Crystal & System & Method & Remark & Average initial-state O 1s core-level binding energy shift relative to the same atoms in the defect-free structure [eV] \\
\hline
amorphous InGaZnO$_4$ with a low mass density of 4.75 g cm⁻³ & 11 non-hydroxyl O atoms (those within 4 Å of the defect) at interstitial H (charge +1; as a hydroxyl; nearest metals Ga at 2.6 Å, In at 2.8 Å, Ga at 2.9 Å, Zn at 3.0 Å and Zn at 3.4 Å) & DFT-r2SCAN & not checked against measurements; a learned potential made the glass; without the cell's charged background, about 0.2 eV higher per unit of positive charge & 0.22 \\